Calculated properties

CuCeSrO$_4$ (space group I4mm, no. 107) (at p = 15 GPa) was studied in LAK (remark: doubtful), where its average DOS within approximately ±0.2 eV of the Fermi level equals 0.477 states/eV per atom. Within PBEsol, MoSiC2 (space group P3m1) (+3% uniaxial strain along [0001]) is found to have an average DOS within approximately ±0.2 eV of the Fermi level of 0.297 states/eV per atom, an average Fermi velocity of 3.856 10⁵ m/s, a total energy per atom referenced to zero strain of 12.48 meV per atom and a uniaxial tensile stress (negative in compression) of 11.43 GPa.